Computed values

## bare cubic TaN(100), distorted, surface Ta atom (bonded to 5 N, and to I of the adsorbate; 0.5 Å below the adsorbate-free surface's top heavy atom; one of 4 alike) beside intact adsorbed HfI4, coverage 0.65 per nm²
r²SCAN+rVV10 results
remark: the thin slab distorts; the surface is metastable, as it has a lower form
Ta-N bond length (min): 2.21 Å
largest bonded Ta–N distance: 2.30 Å
tantalum–iodine bond distance to the adsorbate: 2.88 Å

## fluorinated (-111)-oriented slab of monoclinic ZrO2 with 18.0 × 10¹⁴ fluorine atoms per cm², reaction Zr(CH3COO)* + F* + CH3COOH(g) → Zr(CH3COO)2* + HF(g) at a top Zr atom (originally bonded to 6 F; already out on the surface, 6.4 Å from its lattice site), on a reconstructed surface, cell area 1.33 nm²
rev-vdW-DF2//r²SCAN+rVV10 results
remark: not checked against measurements; the surface has many rebuilt forms, and lower ones may exist; the surface is metastable, as it has a lower form
ΔE_rxn for the ligand-uptake step: -0.24 eV

## copper iodide [F-43m, #216], under uniaxial tension along [111], all other stress components relaxed
DFT-r2SCAN results
energy relative to the unstrained structure at 13.8% tensile strain: 84.4 meV/atom
energy relative to the unstrained structure at 14.4% tensile strain: 91.3 meV/atom
energy relative to the unstrained structure at 15% tensile strain: 89.3 meV/atom

## bare TiN(100) surface, reaction AlCl3 → AlCl2* + Cl* (dissociative adsorption), 1.16 nm² surface cell
transition-state theory on rev-vdW-DF2//r²SCAN+rVV10 results
remark: r2SCAN+rVV10 missed its lab check on barriers; its electronic state is in doubt
lg(k/s⁻¹), adsorbed state → TS, at 100 °C: -2.8
lg(k/s⁻¹), adsorbed state → TS, at 200 °C: 0.5
lg(k/s⁻¹), adsorbed state → TS, at 300 °C: 2.6
lg(k/s⁻¹), adsorbed state → TS, at 400 °C: 4.1